Simulation summary

We ran DFT-HSE06 on rhombohedral Li2 Nb1 O6 Ta1 [#146] (remark: doubtful: it includes the strain energy of another functional's geometry) and found that its mixing enthalpy with respect to R3c LiNbO$_{3}$ and R3c LiTaO$_{3}$ is 2.469 meV/atom.